First-principles data

When Ir replacing Si (Ir(Si)) in 4H-SiC (4H polytype, charge -2, spin 3/2, on the hexagonal site of Si, about C3v symmetry, nucleus: C with 3 Si at 1.82 to 1.83 Å and 1 Ir at 2.06 Å, 2.06 Å from the atom with the most spin, mean of 3 alike) is calculated with PBEsol on HSE06 geometries, the isotropic ¹³C hyperfine coupling a is -0.58 MHz, the axial ¹³C hyperfine coupling b (A∥ = a + 2b) is 3.33 MHz and the net spin on the atom (in its Voronoi cell) is 0.188 electrons. We ran r2SCAN on HSE06 geometries on the Mg–C complex (Mg(C)–C(i)) in cubic diamond (C) (charge -1, spin 1/2, about Cs symmetry, nucleus: C with 4 C at 1.41 to 1.60 Å and 1 Mg at 2.31 Å, 1.41 Å from the atom with the most spin) (remark: in a test radical the isotropic part was over 25% off the all-electron value) and found that its isotropic ¹³C hyperfine coupling a is -28.9 MHz and its axial ¹³C hyperfine coupling b (A∥ = a + 2b) is -0.89 MHz.